cubic O3PbZr (space group Pm-3m)
functional: DFT-PBE
lattice constant a: 4.177 Å
crystal density: 7.892 g/cc
average nearest-neighbor distance: 2.262 Å
min. NN distance for Pb: 2.954 Å
expt.: a = 4.15 Å (cubic, 573 K), density = 7.9826 g/cm³ (cubic perovskite, 520 K, X-ray density from lattice constant)